DFT results

## HBr-adsorbed β-Si3N4(10-10) (1.5 molecules/nm², initially bare), periodic surface cell, 1.32 nm² in area
HSE06//r2SCAN+rVV10 results
remark: a rebuilt layer, which a real surface needn't reach
ΔE_vac vs. the unmodified surface (referenced to the potential deep in the slab): -0.46 eV